Simulation summary

RuCl2(CO)2(a) → RuCl2(CO)(a) + CO(a) on chlorine-precovered ruthenium (0001) at 5.9 Cl nm⁻², 1.02 nm² surface supercell by optB88-vdW//rev-vdW-DF2 (remark: this method puts whole depositions too far uphill; an adsorbed state may be short-lived) => reaction energy (each species adsorbed separately) -0.39 eV